Calculated properties

Crystal & Space group & System & Method & Remark & Result \\
\hline
monoclinic hafnium dioxide & - & Ti substituting for Hf (TiHf), N↑ − N↓ equivalent to 1 μB at q = -1 and 2 μB at q = -2 & HSE06 + one-dimensional multiphonon theory & such values missed their lab check badly, and real capture can be far faster & direct multiphonon-emission cross section for conduction-band electron capture at 300 K, q = -1 2.1e-17 cm²; direct multiphonon-emission cross section for conduction-band electron capture at 150 K, q = -1 4e-18 cm²; direct multiphonon-emission cross section for conduction-band electron capture at 450 K, q = -1 4.8e-17 cm²; nonradiative electron capture coefficient at 300 K, direct multiphonon emission, for a center initially in charge state -1 1.9e-10 cm³/s; apparent activation energy for thermally activated electron capture, from σn(T) near 300 K, capture at charge -1 0.06 eV \\
cubic indium sesquioxide & - & Ni substituting for In (NiIn), In site, CN = 6 (O), d_avg = 2.18 Å, M = 0 μB (q = +1), 1 μB (q = 0) & HSE06 + one-dimensional multiphonon theory & a lower electronic state was found; the host also self-traps holes; other routes probably dominate; such values missed their lab check badly, and real capture can be far faster & direct non-radiative multiphonon capture cross-section for holes at 300 K, defect initially in charge state 0 3e-16 cm²; direct non-radiative multiphonon capture cross-section for holes at 150 K, defect initially in charge state 0 4.9e-16 cm²; direct non-radiative multiphonon capture cross-section for holes at 450 K, defect initially in charge state 0 2.1e-16 cm²; direct multiphonon rate coefficient for hole capture at T = 300 K into the defect with initial charge q = 0 1.6e-09 cm³/s; local Arrhenius activation energy of the cross-section for capturing a hole at charge 0, near 300 K -0.02 eV \\
IGZO (InGaZnO4) & P2/m & Zn-site vacancy (VZn), ordered-cation model, N↑ − N↓ equivalent to 1 μB at q = -1 and 0 μB at q = -2 & HSE06 + one-dimensional multiphonon theory & one charge is never the lowest (negative U); the carrier changes its orbital on the way; from an extrapolated curve; near or past the s-wave limit, so it only shows fast capture; such values missed their lab check badly, and real capture can be far faster & direct non-radiative multiphonon capture cross-section for holes at 300 K, defect initially in charge state -2 6.3e-13 cm²; direct non-radiative multiphonon capture cross-section for holes at 150 K, defect initially in charge state -2 1.1e-12 cm²; direct non-radiative multiphonon capture cross-section for holes at 450 K, defect initially in charge state -2 4.8e-13 cm²; direct multiphonon rate coefficient for hole capture at T = 300 K into the defect with initial charge q = -2 5.2e-06 cm³/s; local Arrhenius activation energy of the cross-section for capturing a hole at charge -2, near 300 K -0.02 eV \\
wurtzite AlN & P63mc & Zr on Al's site, net spin 1 μB at charge 0 and 2 μB at charge -1 & HISS + one-dimensional multiphonon theory with HSE06 coupling & depends on where the coupling is taken; such values missed their lab check badly, and real capture can be far faster & direct multiphonon-emission cross section for conduction-band electron capture at 300 K, q = 0 8.8e-18 cm² \\